Crystal & System & Method & Remark & net QTAIM charge of the adsorbate [e] & Adsorbate-induced work-function shift, Δφ [eV] \\
\hline
bare Pd(111) with adsorbed AlMe2(OiPr) & coverage 0.95 per nm², intact & r2SCAN+rVV10 & partly dissociated, with a bond stretched by over 18% & 0.62 & -0.89 \\